compound; symmetry; system; functional; remark; substitutional energy [eV]
lithium strontium ruthenium oxide (LiSr3Ru2O9); P-3; Ba_Sr (site 1 of 2), 1 in every 9 substituted; DFT-r2SCAN; doubtful: the cell's symmetry or starting geometry may have kept it from a lower structure; 0.1
anticotunnite magnesium silicide; -; Sb_Si, 1 in every 16 substituted; MS-PBEl; doubtful: it includes the strain energy of another functional's geometry; -0.7
platinum palladium silicide (PtPdSi); Pm; Ge_Si (site 3 of 3), 1 in every 12 substituted; PET-MAD-S 1.6 (machine-learned potential); -; 0.9
Al3As3InP; P3m1; Se_P (next to 3 Al and 1 In), 1 in every 6 substituted; DFT-r2SCAN; -; 0.8
Hf2S4Se2Ta; P-3m1; As_S (site 2 of 2), 1 in every 16 substituted; r2SCAN+D3(BJ); doubtful; 2.7
As3In5N2; Cm; S_N, 1 in every 6 substituted; r2SCAN+SOC; doubtful: it includes the strain energy of another functional's geometry; -1.7
AsIn6P2Sb3; Pm; Te_Sb (site 3 of 3), 1 in every 6 substituted; DFT-HSE06; doubtful: it includes the strain energy of another functional's geometry; 0.2
lautite (AsCuS); Pnma; Fe_Cu, 1 in every 8 substituted; DFT-HSE06; doubtful: it includes the strain energy of another functional's geometry; 0.2
tantalum cobalt nickel silicide (TaCoNiSi3); R3m; Al_Si (next to 3 Co and 1 Ni), 1 in every 12 substituted; PET-OMAD-S (machine-learned potential); -; 0.6
calcium nickel zinc antimonide (Ca3Ni2Zn2Sb4); P-3m1; Al_Zn, 1 in every 6 substituted; DFT-HSE06; -; -0.4
indium selenide (In3Se4); R-3m; Sb_In (6-fold site), 1 in every 12 substituted; DFT-HSE06; doubtful: it includes the strain energy of another functional's geometry; 1.3
Ga5AlAsSb5; Pm; Sn substituting for Ga (site 5 of 5), 1 in 20; PET-OMat-S+D3(BJ) (machine-learned potential); -; 0.5
Mg9Si5; P63/m; Sb substituting for Mg (11-fold site), 1 in 18; PET-MAD-S 1.6 (machine-learned potential); -; 1.4
calcium nickel oxide (CaNiO3); R-3c; Na_Ca, 1 in every 8 substituted; DFT-HSE06; doubtful: it includes the strain energy of another functional's geometry; 5.8
hexagonal GaInO3; -; Lu_In, 1 in every 6 substituted; MACE-MPA-0 (machine-learned potential); -; -5.2
Au-Ag compound Au4Ag7; P-6m2; Pt_Au (11-fold site), 1 in every 16 substituted; optB88-vdW; doubtful: it includes the strain energy of another functional's geometry; 0.1